Computed values

(110)-oriented tetragonal Co2Mo2W surface in I4mm, No. 107, 4.4 Å thick layer; DFT (PBEsol); density of states N(E) averaged over approximately E_F ± 0.2 eV: 1.050 states/eV per atom; largest on-site spin moment: 0.000 Bohr magnetons
monoclinic Pt2SSe5V in Cm, No. 8; MVS; net spin moment: 0.11 μB per atom
(100)-oriented monoclinic NiS8Zr4 surface in C2/m, No. 12, 4.2 Å thick layer; PBEsol+DMFT; theoretical band-gap energy: 0.00 eV
chalcopyrite CuAlS2 in I-42d, Hf substituting for Al, 1 in 10; r2SCAN meta-GGA; total magnetization of the cell: 1 Bohr magnetons; largest on-site spin moment: 0.454 Bohr magnetons
tetragonal As4La2MgPd3 in P-4m2, No. 115, neutral La monovacancy (V_La), pure-element reservoirs, 40-atom supercell; optB88-vdW (remark: doubtful: it includes the strain energy of another functional's geometry); formation energy: 3.44 eV
rhombohedral Cd2S7Zn5 in R3m, No. 160, neutral H in an interstitial position (H_i), 42-atom host supercell; DFT (PBEsol) (remark: doubtful: the moment doesn't fit the electron count, so bands are partly filled on this k-mesh); total magnetization of the cell: 0.875 Bohr magnetons; largest on-site spin moment: 0.130 Bohr magnetons
(001)-oriented tetragonal IrRh8 surface in I4/mmm, No. 139, 7.6 Å thick layer; r2SCAN meta-GGA; γ_surf: 2.80 J/m2
Sr4Sb2O in I4mm, (100) surface, 12.3 Å film; SCAN+rVV10 (remark: doubtful); WF: 3.05 eV
AsCaLi, (001) slab, around 8 angstroms thick, outermost calcium swapped out for barium; HSE06 hybrid DFT; theoretical E_g^dir: 0.778 eV
CeS2 in P4/nmm, I substituting for S (8-fold site), 1 in 16; HSE06 hybrid DFT (remark: doubtful: the cells may be in different spin or electronic states, so their differences needn't come from the stated change); total magnetization of the cell: 7.657 Bohr magnetons
cubic BaCaInZn in F-43m, No. 216, Na atom occupying a Ca lattice site (Na_Ca), 1 out of 8; r2SCAN meta-GGA (remark: doubtful); density of states N(E) averaged over approximately E_F ± 0.4 eV: 0.715 states/eV per atom
Nb5Cr4Al in P4/mmm, (101) surface, 12.2 Å film; r2SCAN meta-GGA; nearest-neighbor distance averaged over all atoms: 2.642 angstrom; geometric slab thickness excluding atomic radii: 11.57 angstrom; shortest interatomic distance: 2.517 angstrom
cubic Ga2OTi3 in P4_132, No. 213, Al atom occupying a Ga lattice site (Al_Ga), 1 out of 8; MACE-MPA-0 (machine-learned potential); substitutional energy: -0.01 eV
tetragonal Co3Ni4W in I4/mmm, No. 139; vdW-DF2; density of states N(E) averaged over approximately E_F ± 0.4 eV: 1.156 states/eV per atom; spin polarization around the Fermi energy: -32.12 %; largest on-site spin moment: 1.615 Bohr magnetons
ZrTiAg in P4/nmm, (001) surface, 9.3 Å film; PBEsol+DMFT; largest local d moment surviving at long times in the paramagnet: 0.205 Bohr magnetons; largest instantaneous d-shell magnetic moment: 1.661 Bohr magnetons; quasiparticle mass enhancement 1/Z: 1.104
trigonal MoTa2W9 in P-3m1, No. 164; HSE06 hybrid DFT; theoretical band-gap energy: 0.00 eV
triclinic C2Hf5N4Ti3 in P1, No. 1; PET-OMAD-S (machine-learned potential); formation energy: -1.39 eV per atom
tetragonal GaInO6W in P-42_1m, No. 113; MS0; theoretical maximum gap around the Fermi energy: 1.812 eV; theoretical electronic gap between occupied and empty levels: 1.812 eV
NpH2 in Fm-3m; vdW-DF2 (remark: not the ground state); density of states N(E) averaged over approximately E_F ± 0.4 eV: 1.216 states/eV per atom; spin polarization around the Fermi energy: 69.17 %; largest on-site spin moment: 3.805 Bohr magnetons
(100)-oriented orthorhombic Al3CoNi3 surface in Imm2, No. 44, 5.3 Å thick layer; DFT (PBEsol); net spin moment: 0.18 μB per atom
tetragonal AgLa4Zn3 in P4/mmm, No. 123, Y atom occupying a La lattice site (Y_La) (next to 4 Ag, 6 La and 4 Zn), 1 out of 16; r2SCAN+SOC (remark: doubtful: it includes the strain energy of another functional's geometry); substitutional energy: -0.11 eV
MnV2Co6Ge3 in Immm; SevenNet-0 (machine-learned potential) (remark: doubtful: the reference from which the result counts may be unsound); ΔE_mix vs. Fm-3m MnCo2Ge and Fm-3m VCo2Ge: 1.139 meV atom⁻¹
tetragonal Ba2I2MgS2 in I4/mmm, No. 139; r2SCAN+rVV10+SOC; m_h* (harmonic average over directions): 0.882 m0
monoclinic Cd4S3SeTe2Zn2 in Cm, No. 8; Stillinger-Weber (force field); compression modulus: 65 GPa